DFT results

According to HSE06 on r2SCAN geometries, an O atom (bonded to 3 Ga; 3.08 Å from the defect) at an O vacancy (charge +2; the missing O was bonded to 1 In, 1 Ga and 1 Zn; nearest metals In at 1.7 Å, Zn at 2.1 Å, Zn at 3.0 Å, Ga at 3.1 Å and Ga at 3.4 Å) in amorphous form of InGaZnO4 (remark: such values missed their lab check; a learned potential made the glass; includes a lasting rearrangement of the glass) has a quadrupole coupling C_Q of ¹⁷O of 5.82 MHz.